WRuB (Pnma), no spin | r2SCAN | ΔHf -0.2 eV atom⁻¹
MnGeF6 (R-3) | PBEsol | ΔHf -2.4 eV atom⁻¹
orthorhombic AgSH (Fdd2) | r2SCAN | ΔHf -0.1 eV atom⁻¹
rhombohedral Nb2VC2 (R-3m) | r2SCAN | ΔHf -0.6 eV atom⁻¹
monoclinic CsHSO4 (P21) | r2SCAN | ΔHf -1.7 eV atom⁻¹; vs experimental value: CsHSO4 (P21/c): formation enthalpy -1158.1 kJ/mol (298 K)
Sr2ScUO6 (I4/m) | PBE | ΔHf -3.2 eV atom⁻¹
Ti3PtB4 (P-6m2), no spin | PBE | ΔHf -0.9 eV atom⁻¹
hexagonal V4SeS3 (P63/mmc) | r2SCAN | ΔHf -1.2 eV atom⁻¹
monoclinic Li5CuO4 (P2/c), no spin | r2SCAN | ΔHf -1.7 eV atom⁻¹
cubic RbPtCrF6 (F-43m) | r2SCAN | ΔHf -2.3 eV atom⁻¹
RbOH·2H2O (I4mm) | r²SCAN+rVV10 | ΔHf -1.2 eV atom⁻¹; vs experimental value: RbOH(H2O)2 (phase not stated): formation enthalpy -251.73 kcal/mol (single crystal, 298 K)
α-Al2O3 | r2SCAN | ΔHf -3.3 eV atom⁻¹; vs experimental value: formation enthalpy -1670 kJ/mol (corundum, 293 K)
orthorhombic BaSrPb (Pnma) | HSE06 | ΔHf -0.7 eV atom⁻¹
monoclinic LiTlAlF5 (Pc) | r2SCAN | ΔHf -3.2 eV atom⁻¹
monoclinic NiSeS (Pc) | r²SCAN+rVV10 | ΔHf -0.3 eV atom⁻¹
tetragonal Ba2Zn3P2O2 (I4/mmm) | r²SCAN+rVV10 | ΔHf -1.5 eV atom⁻¹
tetragonal TaNb2MoS2 (P4mm) | r²SCAN+rVV10 | ΔHf -0.8 eV atom⁻¹
cubic W3Ir (Pm-3n) | r2SCAN | ΔHf 0.0 eV atom⁻¹
monoclinic CsGeBr2F (Cm) | r2SCAN | ΔHf -1.7 eV atom⁻¹
orthorhombic LiCN (Pnma) | r2SCAN | ΔHf -0.3 eV atom⁻¹; vs experimental value: formation enthalpy -121 kJ/mol
tetragonal Ba2Ag2FeO2Se2 (I4/mmm) | r2SCAN | ΔHf -1.6 eV atom⁻¹
orthorhombic TlPO4 (Cmcm) | HSE06 | ΔHf -1.7 eV atom⁻¹
Mg2(SO4)(TeO3) (P1) | r2SCAN | ΔHf -2.0 eV atom⁻¹
monoclinic WMo2Se6 (Cm) | r²SCAN+D4 | ΔHf -0.7 eV atom⁻¹
monoclinic PbCuFeS3 (Cc) | r2SCAN | ΔHf -0.5 eV atom⁻¹
CsMgSb (P4/nmm) | PBE | ΔHf -0.6 eV atom⁻¹
orthorhombic GaCrVO4 (Imma) | r²SCAN+U | ΔHf -2.3 eV atom⁻¹
tetragonal KVO2 (I-42d) | PBE | ΔHf -1.9 eV atom⁻¹
monoclinic K2BaPtSe5 (P21/m), no spin | r²SCAN+rVV10 | ΔHf -1.1 eV atom⁻¹
TaMn6Ir6 (Cmmm) | r2SCAN | ΔHf -0.5 eV atom⁻¹
CdSe (Fm-3m) | r2SCAN | ΔHf -0.7 eV atom⁻¹; vs experimental value: CdSe (α, P63mc): formation enthalpy -147.1 kJ/mol, or -0.7623 eV/atom (298.15 K, third-law evaluation, Knudsen effusion vapour pressure)
tetragonal TlCdF3 (P4mm) | r2SCAN | ΔHf -2.3 eV atom⁻¹